* zircon-type scandium vanadate: r²SCAN clamped-ion permittivity ε∞ computed with the r2SCAN functional 4.67